Task: estimate the Eliashberg theory (on r²SCAN's linear response, with PBEsol's spin-orbit correction) result for CaBi3 (Pm-3m).
Answer: r2SCAN electronic specific heat coefficient γ, including any spin-orbit correction 11.46 mJ/(mol K²), anisotropic Eliashberg Tc with the r2SCAN functional (incl. SOC correction, if any) 6.1 K, r2SCAN electron-phonon coupling constant λ including any spin-orbit correction 1.48, Tc (iso. Eliashberg, r2SCAN, incl. any SOC correction) 6.0 K, r2SCAN pairing gap variation over the Fermi surface, with spin-orbit correction if any 20 % and clean-limit λL (r2SCAN, SOC-corrected where applicable) 56 nm

Task: estimate the Eliashberg theory (on r²SCAN's linear response, with PBEsol's spin-orbit correction) result for Ge3Te4 (#166).
Answer: r2SCAN electronic specific heat coefficient γ, including any spin-orbit correction 21.71 mJ/(mol K²), anisotropic Eliashberg Tc with the r2SCAN functional (incl. SOC correction, if any) 5.6 K, electron-phonon mass enhancement parameter λ 1.01, Tc (iso. Eliashberg, r2SCAN, incl. any SOC correction) 5.2 K, r2SCAN pairing gap variation over the Fermi surface, with spin-orbit correction if any 23 % and clean-limit λL (r2SCAN, SOC-corrected where applicable) 73 nm

Task: estimate the Eliashberg theory (on r²SCAN's linear response, with PBEsol's spin-orbit correction) result for ScTaRu2 (#225).
Answer: r2SCAN electronic specific heat coefficient γ, including any spin-orbit correction 0.90 mJ/(mol K²), anisotropic Eliashberg Tc with the r2SCAN functional (incl. SOC correction, if any) 0.0 K, electron-phonon mass enhancement parameter λ 0.05, Tc (iso. Eliashberg, r2SCAN, incl. any SOC correction) 0.0 K, λep⟨(ħω)²⟩ in r²SCAN, including any correction for spin–orbit coupling 30 meV² and ω_log 20.9 meV

Task: estimate the Eliashberg theory (on r²SCAN's linear response, with PBEsol's spin-orbit correction) result for Hf3ZrC2 (R-3m).
Answer: r2SCAN electronic specific heat coefficient γ, including any spin-orbit correction 11.52 mJ/(mol K²), anisotropic Eliashberg Tc with the r2SCAN functional (incl. SOC correction, if any) 0.6 K, electron-phonon mass enhancement parameter λ 0.43, Tc (iso. Eliashberg, r2SCAN, incl. any SOC correction) 0.5 K, clean-limit λL (r2SCAN, SOC-corrected where applicable) 67 nm and coherence length ξ of the defect-free superconductor from r2SCAN, with any correction for spin-orbit interaction 690 nm

Q: What does r²SCAN with the coupling to phonons give for Nb8Tc (#139)?
A: The r2SCAN electronic specific heat coefficient γ, including any spin-orbit correction is 58.27 mJ/(mol K²).

Q: What does r²SCAN with the coupling to phonons give for In3AsSe2 (#139) (spin-orbit: if heavy)?
A: The r2SCAN electronic specific heat coefficient γ, including any spin-orbit correction is 6.34 mJ/(mol K²).

Q: What does r²SCAN with the coupling to phonons give for Pr2Pd4P3 (I-4m2)?
A: The r2SCAN electronic specific heat coefficient γ, including any spin-orbit correction is 3.81 mJ/(mol K²).

Q: What does r²SCAN with the coupling to phonons give for ZnTi3N2 (#194)?
A: The r2SCAN electronic specific heat coefficient γ, including any spin-orbit correction is 6.95 mJ/(mol K²).

Task: estimate the r²SCAN with the coupling to phonons result for V8Mo4Cr (#12).
Answer: r2SCAN electronic specific heat coefficient γ, including any spin-orbit correction 53.56 mJ/(mol K²)

Task: estimate the r²SCAN with the coupling to phonons result for LaRhGa4 (#63).
Answer: r2SCAN electronic specific heat coefficient γ, including any spin-orbit correction 6.04 mJ/(mol K²)

Task: estimate the Eliashberg theory (on r²SCAN's linear response, with PBEsol's spin-orbit correction) result for HfZrP (#62).
Answer: r2SCAN electronic specific heat coefficient γ, including any spin-orbit correction 6.04 mJ/(mol K²), anisotropic Eliashberg Tc with the r2SCAN functional (incl. SOC correction, if any) 0.4 K, electron-phonon mass enhancement parameter λ 0.42, Tc (isotropic Migdal–Eliashberg) 0.4 K, clean-limit λL (r2SCAN, SOC-corrected where applicable) 79 nm and coherence length ξ of the defect-free superconductor from r2SCAN, with any correction for spin-orbit interaction 783 nm

Q: What does Eliashberg theory (on r²SCAN's linear response, with PBEsol's spin-orbit correction) give for Sn2S3 (P-3m1)?
A: The r2SCAN electronic specific heat coefficient γ, including any spin-orbit correction is 3.02 mJ/(mol K²), the anisotropic Eliashberg Tc with the r2SCAN functional (incl. SOC correction, if any) is 1.1 K, the electron-phonon mass enhancement parameter λ is 0.55, the Tc (isotropic Migdal–Eliashberg) is 0.7 K, the r2SCAN pairing gap variation over the Fermi surface, with spin-orbit correction if any is 124 % and the clean-limit λL (r2SCAN, SOC-corrected where applicable) is 136 nm.